DFT results

HSE06 hybrid DFT predicts that MgB2C2(110) in Pnnm, No. 58 (B termination above C and B, from the bulk band edges) has an E_vac − E_VBM of 4.1 eV.
r2SCAN meta-GGA predicts that Ba2LaCo2TaO8 in P4/mmm, No. 123 has a formation energy from the elements of -2.7 eV/atom.